compound; symmetry; case; method; remark; log10 of the argon solubility (atoms per host atom) at 100 °C; log10 of the argon solubility (atoms per host atom) at 400 °C; log10 of the argon solubility (atoms per host atom) at 800 °C
Al; Fm-3m, #225; argon interstitial defect, Ar occupying the site of a dislodged Al atom, at 1 bar Ar partial pressure, if no compound precipitates; RPBE on rescaled r2SCAN geometries; "not checked against measurements; the small cell strains the interstitial, raising its energy"; -108.7; -62.7; -41.3
Ir; Fm-3m; Ar trapped at a vacancy, vacancies in equilibrium, under 1 bar of Ar, if no compound forms; RPBE on rescaled r2SCAN geometries; not checked against measurements; -121.6; -70.3; -46.5